Simulation summary

When InHfRuO6 in P42nm is calculated with r2SCAN, the energy above hull is 42 meV/atom, the cohesive energy is 5.71 eV/atom, the density is 7.50 g/cm³ and the formation energy with spin-orbit coupling is -2.139 eV/atom.